First-principles data

| formula | case | method | remark | result |
|---|---|---|---|---|
| N on Si's site near the interface of pseudomorphic Si0.75Ge0.25 on Si(001) | 0.3 Å deep in Si, measured from interface 1 | HISS | one site in one model; the same calculation in HSE06 missed its lab check | ε(+1/0) − E_VBM, Si0.75Ge0.25 0.15 eV; ε(0/-1) − E_VBM, Si0.75Ge0.25 0.91 eV |
| amorphous In-Ga-Zn oxide (In:Ga:Zn = 3:1:1) | O atom (bonded to 4 In; 2.95 Å from the defect) at an O vacancy (charge +2; the missing O was bonded to 2 In, 1 Ga and 1 Zn; nearest metals Zn at 2.3 Å, In at 2.5 Å, In at 2.7 Å, Ga at 2.9 Å and In at 3.1 Å) | r²SCAN | such values missed their lab check; a learned potential made the glass | ¹⁷O C_Q 1.82 MHz; quadrupole asymmetry parameter η 0.56 |
| Co atom inserted into amorphous GeSe | most stable site in each amorphous cell, cell-averaged | r²SCAN | not checked against measurements; a learned potential made the glass | (+3/+2) defect level above the top of the valence band 0.13 eV |
| coplanar Se_S–V_S defect pair in 2D 2H-WS2 (free-standing monolayer) | - | r2SCAN+rVV10 | a lower bound, as the guest's own compounds aren't counted; not checked against measurements | ΔH_f(q = 0), W-rich, Se referenced to its elemental solid 0.99 eV; ΔH_f(q = 0), S-rich, Se referenced to its elemental solid 3.54 eV |
| the reaction Ti(CH3CH(CH3)O)* → Ti* + CH3CH(CH3)O* on Si/Ti-terminated C54-TiSi2(131) (axes a < b < c) | - | rev-vdW-DF2 | - | r(Ti···O) of the scissile bond in the transition structure 3.16 Å; ν‡ (magnitude of the imaginary frequency, fixed slab) 20 cm-1; net Bader charge of the adsorbate at the transition state 0.38 e; ΔE_ZPE‡ for the forward reaction -0.01 eV |
| N2O adsorbed on bare GaAs(110) | coverage 0.74 per nm², intact | rev-vdW-DF2//r2SCAN+rVV10 | the same calculation in r2SCAN+rVV10 missed its lab check; at best metastable, as a reacted form is lower in r2SCAN+rVV10 | adsorption energy, defined as E(adsorbate/surface) − E(surface) − E(free adsorbate) -0.22 eV |
| a-Al2O3 with 7.2 surface OH sites per nm² | band of the Al-O stretch of OH bonded to Al (mixed with the motion of the slab's own bonds; the higher in wavenumber of 2 such; one mode per cell) at the reacting site before the step O-H* + HfCl4 → O-HfCl3* + HCl, simulation cell of 1.1 nm² | rev-vdW-DF2 | not checked against measurements; one small patch, and a learned potential made the glass; other bonds also changed, which the equation doesn't show | surface-normal component of the infrared intensity per cell 44 km/mol |
| polar Pca2₁ phase of ZrO2 with 6.25 cat.% Ge and 6.25 cat.% Ti | σ = 0, single SQS configuration, Zr28Ge2Ti2O64 | r2SCAN+rVV10 | the polar phase is strongly distorted | mean q_B(Ge) 2.53 e; mean q_B(Zr) 2.69 e; mean q_B(Ti) 2.36 e; mean q_B(O) -1.33 e |
| the aqueous cleavage of the Sn-O bond of Sn(OH)3-OZn(OH)(H2O)2 (a cluster model of an oxide of In, Ga, Zn or Sn, such as IGZO or ITO) by H2O2 (keeping its O-O bond) | 3 further explicit waters, etchant at 1 mol/L, a path on which the metal first binds the new group | ωB97M-V/SMD//B3LYP-D4 | this method missed its lab check; the change with temperature is unreliable; the metal has fewer neighbors than in many solids, so may react far more easily than its film; the metal may hold too few waters; ωB97M-V's barriers on metals are below measured ones; forms with a further bridge, which can be much lower, were left out | activation free energy at 80 °C (largest rise from the reactants or any earlier minimum) 52.0 kJ mol⁻¹; lg(k/s⁻¹) per bond from Eyring theory at 80 °C and c(etchant) = 1 mol/L 5.2 |
| (101)-oriented α-cristobalite SiO2 with 4.9 single surface silanol groups per square nanometer | etch step (*O)3SiF + HCl(g) + H2O(g) → (*O)2SiClF + *OH + H2O(g) (HCl breaking the Si-O back bond, with H2O as the proton's relay), in-plane cell area of 1.63 nm² | r2SCAN+rVV10 | this method missed its lab check on barriers; a better way to the gas may need less; a higher saddle may lie on the way; a proton is already shared or passed in the adsorbed state | overall activation energy (maximum energy rise from any state to any later state, desorption included) 2.21 eV |
| hydroxylated m-HfO2(-111) with 2.3 terminal and 2.3 bridging OH per nm² | reaction O-H* + GeF4 → O-GeF3* + HF (first ligand exchange), simulation cell of area 1.31 nm² | r2SCAN+rVV10 | charges from the smooth valence density | Bader charge on the reacting H atom in the transition state 0.69 e; Bader charge on the reacting Ge atom in the transition state 2.61 e; Bader charge on the reacting F atom in the transition state -0.78 e |
| In on Hf's site near the interface of amorphous HfO2 on amorphous InGaZn4O7 | 0.6 Å into the amorphous HfO2 from interface 2, at a site bonded to 7 O | HSE06 | one site in one model; a metastable level; not converged with the cell's size; this method missed its lab check; includes rebonding | Franck–Condon (vertical) transition level from charge 0 to -1, above E_v of a-InGaZn4O7 2.69 eV; relaxation energy after the vertical transition from charge 0 to -1 1.70 eV; mass-weighted displacement ΔQ between charge states 0 and -1 6.6 amu^½ Å |
| a-In–Ga–Zn–O with cation ratio In:Ga:Zn = 1:1:2 | Zn atom (neighbours O at 2.02, 2.07, 2.09, 2.09 and 2.31 Å; nearest metal Zn at 2.79 Å), melt-quench model no. 8, without defects | r²SCAN | not checked against measurements; a learned potential made the glass | Zn 1s BE shift (initial state only) vs. mean Zn BE of the defect-free film 0.14 eV |
| P-4m2 InAlP2 doped with 1.4×10^21 cm^-3 C on P sites (6.25% substitution) | ordered alloy, periodically repeated neutral dopants, lattice constants fixed at the undoped r2SCAN values, no SOC | LAK on r2SCAN geometries | not checked against measurements | ΔE of the lowest split CBM level (doped minus undoped) 0.033 eV; spectral weight of the lowest level formed by splitting of the conduction band edge E_c 82 %; energy shift on doping of the second-lowest component of the split conduction band minimum 0.487 eV; spectral weight of the first excited sublevel of the split conduction band minimum (CBM) 11 % |
| gaseous IrH(PF3)4 | at 10 Pa with 100 Pa N2 as the bath gas | unimolecular rate theory on ωB97M(2)//PBE0-D3(BJ) | the same calculation in ωB97M-V missed its lab check on main-group rates | log10 of the upper limit to the total single-step unimolecular decomposition rate in s⁻¹ at 200 °C 0.8 |
| O vacancy with added F near the Al2O3/GaN(0001) interface | interface 1 between GaN (Ga face, (0001)) and amorphous Al2O3, 4.8 Å into the Al2O3 | HSE06 | one site in one model; not checked against measurements | detachment energy of fluorine as a free atom, with the charge state staying at +1 7.29 eV; E_b vs. free F atom (E_F = E_c of GaN, > 0 if bound) 5.66 eV |